We ran DFT (PBEsol) on In4Ga2P3As3 (Cm) (-1% uniaxial strain along [001]) (remark: doubtful: the gap is so narrow that the bands may be inverted) and found that its mean electron effective mass is 0.02 m_e.

When orthorhombic ordered Mg0.4Zn0.6O (Imm2) (-2.25% (001) biaxial strain) is calculated with DFT (PBEsol), the mean electron effective mass is 0.24 m_e.

We ran DFT (PBEsol) on orthorhombic In2N5Sc2Y (Immm) (-2% (100) biaxial strain) and found that its mean electron effective mass is 0.61 m_e.

We ran SCAN on Ruddlesden-Popper HfO4Sr2 (I4/mmm) (remark: doubtful) and found that its mean electron effective mass is 0.51 m_e.

When monoclinic ordered In0.625Al0.375N (C2/m) (+0.5% (010) biaxial strain) is calculated with SCAN, the mean electron effective mass is 0.16 m_e.

We ran TPSS on rhombohedral Co3Li2O8Ta (R-3m) and found that its mean electron effective mass is 1.15 m_e.

When alpha-AlF3 (R-3c) (on the lattice of GaF3) is calculated with DFT (PBEsol), the mean electron effective mass is 0.53 m_e.

When trigonal ordered Ga0.5Al0.5P (P3m1) (uniaxially strained by +1.6% along [0001]) is calculated with r2SCAN meta-GGA, the mean electron effective mass is 0.28 m_e.

We ran DFT (PBE) on tetragonal scandium niobate (I-4m2) (remark: doubtful) and found that its mean electron effective mass is 0.48 m_e.

When trigonal ordered In0.375Ga0.5Al0.125Te (P3m1) is calculated with r²SCAN+D3(BJ), the mean electron effective mass is 0.31 m_e.

We ran DFT (PBEsol) on tetragonal ordered CsI0.5Br0.5 (P4/mmm) and found that its mean electron effective mass is 0.29 m_e.

When orthorhombic ordered Hf0.5Ti0.5NCl (Pmm2) is calculated with PBE+D3(BJ) (remark: doubtful), the mean electron effective mass is 0.48 m_e.

When orthorhombic ordered CuTa0.5Nb0.5S3 (Pmc2_1) (uniaxially strained by +1.6% along [010]) is calculated with DFT (PBE), the mean electron effective mass is 1.05 m_e.

When triclinic Ge3Hf2N8Zr (P1) (at the lattice parameters of Hf2ZrSi3N8) is calculated with DFT (PBEsol), the mean electron effective mass is 1.17 m_e.

When demicheleite-(Br) (BiSBr) (Pnma) is calculated with r²SCAN+D3(BJ), the mean electron effective mass is 0.42 m_e.

When monoclinic ordered Sn0.75Ge0.25Se (Pm) (+0.5% (001) biaxial strain) is calculated with rev-vdW-DF2, the mean electron effective mass is 0.21 m_e.

When ScAlO3 (C2/c) (at 4 GPa) is calculated with TPSS, the mean electron effective mass is 2.17 m_e.

When SrMgTi2O6 (P4mm) is calculated with r2SCAN meta-GGA (remark: doubtful), the mean electron effective mass is 0.77 m_e.

When monoclinic MoO5Zr (Pm) (+2% biaxial strain in (010), no Poisson relaxation) is calculated with DFT (PBEsol) (remark: doubtful), the mean electron effective mass is 0.72 m_e.

When tetragonal CdO2Pb (P4mm) (under an applied pressure of 3 GPa) is calculated with DFT (PBE) (remark: doubtful), the mean electron effective mass is 0.60 m_e.

When orthorhombic magnesium germanium nitride is calculated with PBEsol+D3, the mean electron effective mass is 0.24 m_e.

We ran LDA (VWN) on orthorhombic GeO4Te (Cmmm) and found that its mean electron effective mass is 0.85 m_e.

When InGaAlN3 (Imm2) is calculated with revTPSS (remark: doubtful), the mean electron effective mass is 0.27 m_e.

We ran DFT (PBEsol) on AlB3N2P2 (R3m) (at 9 GPa) and found that its mean electron effective mass is 0.39 m_e.